compound & symmetry & lab value & theory & E_form [eV/atom] \\
\hline
monoclinic Al4V & P2_1/m, No. 11 & - & r²SCAN & -0.2 \\
monoclinic Na2S6Sc2Sn & C2/m, No. 12 & - & r²SCAN & -1.6 \\
trigonal NbS2TaTe2 & P-3m1, No. 164 & - & optB86b-vdW & -0.7 \\
orthorhombic IrPSi & Pmn2_1, No. 31 & - & r²SCAN & -0.6 \\
monoclinic BiO2SSb & P2_1/m, No. 11 & - & r2SCAN+D4 & -1.1 \\
rhombohedral Ge3HgIn3O14Ta & R-3m, No. 166 & - & HSEsol & -1.8 \\
Ta5Ir31Pd4 & P-6m2 & - & r²SCAN & -0.3 \\
monoclinic Ba2O9Sr3 & C2/m, No. 12 & - & r²SCAN & -2.2 \\
monoclinic GeNa3Te3 & P2_1/c, No. 14 & - & r2SCAN+rVV10 & -0.8 \\
monoclinic Hf6N12Sc5 & C2/m, No. 12 & - & r²SCAN & -2.0 \\
monoclinic Li2N3SiY & C2/m, No. 12 & - & r²SCAN & -1.2 \\
cubic BaNi7Sn12 & Im-3, No. 204 & - & r²SCAN & -0.1 \\
tetragonal AsGaS4 & I-4, No. 82 & - & r2SCAN+rVV10 & -0.3 \\
orthorhombic Nb3O6Y & Cmc2_1, No. 36 & - & r²SCAN & -3.0 \\
monoclinic Cu2O11Ta4 & C2/c, No. 15 & - & r2SCAN+U & -2.7 \\
orthorhombic MnO4S & Cmcm, No. 63 & formation enthalpy = -1064 kJ/mol (298 K) & r2SCAN+U & -1.8 \\
Ta2O5 & Pnma & Ta2O5 (β): formation enthalpy = -489 kcal/mol, or -3.029 eV/atom (powder, 298.15 K, combustion bomb calorimetry) & r²SCAN & -3.0 \\
orthorhombic NiP & Pbca, No. 61 & - & r²SCAN & -0.5 \\
Sr5Ir2O9 & P321 & - & r2SCANh & -2.3 \\
Mg19Zn21Al4Si40P84 & C2 & - & LAK & -0.5 \\
tetragonal Mn2O12SnTi3 & P-42_1m, No. 113 & - & r2SCAN+U & -2.6 \\
orthorhombic AuBFe & Cmcm, No. 63 & - & r²SCAN & 0.0 \\
Y6PtCu23Zn6 & P3m1 & - & PBEsol & -0.3 \\
LaMnTi2O6 & Pmc21 & - & r²SCAN & -3.1 \\